Calculated properties

gallium-doped Hf0.5Zr0.5O2 in the polar Pca2_1 phase, Ga on 12.5% of cation sites with compensating V_O on 3.12% of O sites (zero stress, single Hf14Zr14Ga4O62 SQS, single domain, axis 1 ∥ long axis, axis 3 ∥ P (fluorite reference)) was studied in DFT-PBEsol (remark: not checked against measurements), where its e33 piezoelectric coefficient equals -1.40 C/m², its e31 piezoelectric coefficient equals -1.43 C/m², its e32 piezoelectric coefficient equals -1.62 C/m², its e15 piezoelectric coefficient equals -0.12 C/m² and its e24 piezoelectric coefficient equals 0.63 C/m².
Within HSE06-D3//r²SCAN+rVV10, AlCl3 adsorption on fluorinated bixbyite In2O3(111), bridging F coverage 3.4 nm⁻² (non-dissociative adsorption, θ = 0.56 nm⁻²) (remark: not checked against measurements; a bond of the surface opens) is found to have an E(adsorbate/surface) − E(surface) − ½E(Al2Cl6) of -2.26 eV.
Within DFT-r2SCAN, oxygen vacancy (V_O) close to the interface between amorphous HfO2 and amorphous Al2O3 (layer: amorphous HfO2, distance from interface 2: 1.7 Å, bonded atoms: 1 Al + 2 Hf) (remark: one site in one model; includes a wider rearrangement of the stack; the carrier is trapped on other atoms nearby; not converged with the cell's size; a lower structure may be missing; the same calculation in HSE06 missed its lab check) is found to have a +2/+1 CTL referenced to the VBM of amorphous HfO2 of 3.35 eV.
Within DFT-r2SCAN, a Ga atom (neighbours O at 1.82, 1.83 and 1.84 Å; nearest metal Zn at 2.79 Å; 1.87 Å from the defect) with the most spin in its sphere at an O vacancy (charge +1; the missing O was bonded to 1 In, 2 Ga and 1 Zn; nearest metals Ga at 1.9 Å, Zn at 2.0 Å, In at 2.3 Å, Ga at 2.5 Å and Ga at 3.1 Å) in amorphous In-Ga-Zn oxide (In:Ga:Zn = 1:2:1) (remark: not checked against measurements; a learned potential made the glass; this method's Ga and In couplings were 30 to 70% too small in two measured radicals; the isotropic part lacks core polarization; this form is never the stable one in HSE06) is found to have an isotropic ⁶⁹Ga hyperfine interaction A_iso of 740 MHz, a ⁶⁹Ga principal HFCC (smallest in magnitude) of 694 MHz, an intermediate-magnitude principal value of the ⁶⁹Ga hyperfine tensor of 695 MHz and a largest-magnitude principal component of the gallium-69 hyperfine interaction of 830 MHz.
Within rev-vdW-DF2, the reaction CH3NCH2* → CH3NCH* + H* on Ir(111) (remark: not checked against measurements) is found to have a reaction energy with each species adsorbed separately of -0.25 eV.
the isolated neutral Sn–Te diatomic system (lowest-energy electronic solution found, vs. two non-interacting atoms) was studied in scalar-relativistic MP2 (remark: not checked against measurements), where its interaction energy ΔE_int at 1.5 Å equals 34.00 eV, its interaction energy ΔE_int at 1.6 Å equals 21.55 eV, its interaction energy ΔE_int at 1.8 Å equals 6.999 eV, its interaction energy ΔE_int at 2 Å equals 0.072 eV, its interaction energy ΔE_int at 2.2 Å equals -2.981 eV and its interaction energy ΔE_int at 2.4 Å equals -4.038 eV.
Ge_Si-N_Si in diamond cubic elemental silicon (ground-state configuration in each charge state) was studied in DFT-r2SCAN, where its minimum principal component of the elastic dipole tensor, charge state -1, Fermi level at the valence band maximum (positive for expansion) equals -18.8 eV, its middle of the three eigenvalues of the elastic dipole P, charge state q = -1, Fermi level pinned at the VBM, P > 0 for expansion equals -18.8 eV and its largest eigenvalue of the defect force-dipole tensor at charge -1, with the Fermi level at the valence band edge (positive when the defect expands the lattice) equals 1.9 eV.
A Ga atom (neighbours O at 1.82, 1.85 and 1.86 Å; nearest metal Ga at 3.04 Å; 1.89 Å from the defect) with the most spin in its sphere at an O vacancy holding one H (charge 0; as H on metal; the missing O was bonded to 2 Ga and 1 Zn; nearest metals Ga at 1.9 Å, Zn at 2.5 Å, Ga at 2.7 Å, Zn at 3.1 Å and Zn at 3.2 Å) in amorphous mixed oxide of indium, gallium and zinc in the atomic proportions 1:1:2 was studied in LAK on r²SCAN geometries (remark: a learned potential made the glass; this form is never the stable one in HSE06), where its local s spin magnetization inside the PAW sphere equals 0.109 electrons, its p-electron spin moment of the atom within its PAW sphere equals 0.111 electrons and its nd↑ − nd↓ in the atom's PAW sphere equals 0.003 electrons.
Al(N(CH3)2)F2 adsorbed on Al-terminated Al3Ta(110) was studied in detailed balance with unit sticking on r²SCAN+rVV10//rev-vdW-DF2 (remark: the same calculation in rev-vdW-DF2 missed its lab check on binding energies), where its log10(kd/s⁻¹) for desorption at 200 °C equals -13.2, its log10(kd/s⁻¹) for desorption at 300 °C equals -7.7 and its log10(kd/s⁻¹) for desorption at 400 °C equals -3.9.
The reaction Hf* + 4 F* + HCl(g) → Hf vacancy + HfF3Cl(g) + HF(g) at a top Hf atom (originally bonded to 6 F) on HfF4(100) facet (simulation cell with a 1.52 nm² cross-section parallel to the surface) was studied in HSE06-D3(BJ)//r²SCAN+rVV10 (remark: r2SCAN+rVV10 missed its lab check on which materials etch), where its overall reaction energy, normalised to the number of atoms removed equals 3.35 eV.
Within r²SCAN + Boltzmann transport with a constant mean free path, orthorhombic Ge4Y3 (Cmcm) (r2SCAN-optimized geometry with lattice parameters a < b < c) (remark: not checked against measurements) is found to have a transverse orbital magnetoresistance ratio averaged over three axes for field times mean free path of 100 T nm of 1.5 %, a transverse orbital magnetoresistance ratio averaged over three axes for field times mean free path of 1000 T nm of 39 %, an orbital magnetoresistance with field parallel to current (average of three axes, B times mean free path = 100 T nm) of 0.66 % and an orbital magnetoresistance with field parallel to current (average of three axes, B times mean free path = 1000 T nm) of 8.6 %.
An O atom (bonded to 2 In and 1 Zn at 1.99 to 2.07 Å) in amorphous In-Ga-Zn oxide (In:Ga:Zn = 3:1:2) (defect-free, quenched sample 6) was studied in LAK on r²SCAN geometries (remark: such values missed their lab check; a learned potential made the glass), where its ¹⁷O NMR quadrupolar coupling parameter C_Q equals -4.25 MHz.
Within r²SCAN ΔSCF on HSE06 geometries, a Ge atom (bonded to 4 Ge at 2.46 to 2.51 Å; 1.7 Å into the Ge from the interface) in a stack of HfO2-covered Ge(001) (remark: atoms' shifts narrowly missed their lab check; one small model of the interface) is found to have a Ge 2p binding energy shift relative to the average inside the Ge layer of -0.21 eV.
Interstitial N in BN (F-43m) (charge 0, spin 1/2, about D2 symmetry, nucleus: B with 4 N at 1.55 to 1.56 Å, 6.03 Å from the atom with the most spin, mean of 4 alike) was studied in DD-PBE0 on HSE06 geometries, where its ¹¹B isotropic HFCC equals 1.79 MHz, its ¹¹B anisotropic hyperfine constant b (A∥ = a + 2b) equals 0.09 MHz, its boron-11 quadrupole coupling constant (QCC) equals 0.08 MHz and its spin-up minus spin-down electron count in the atom's Voronoi cell equals 0.001 electrons.
the reactant complex of the gas-phase ligand exchange Ir(CH2CHCHCH2)Cp + AlH3 → IrH(CH2CHCHCH2) + AlH2Cp (singlet) was studied in ωB97X-D3(BJ), where its entropy relative to the separated reactants at 298 K and 1 bar equals -158.5 J/(mol K), its d(Ir–Al) of the additional bond between the reactants equals 2.68 angstrom, its MBO of the extra Ir–Al bond between the two reactants equals 0.41 and its Hirshfeld fragment charge (first reactant) equals 0.41 e.
The point defect Cl_S in zinc-blende cadmium monosulfide was studied in DFT-HSE06 (remark: this method missed its lab check), where its highest stable charge state equals 1 e and its lowest stable charge state equals 0.00 e.